DFT results

- SbAlO3 (space group R3m, rhombohedral): DFT (LDA) CBM effective mass 0.42 mₑ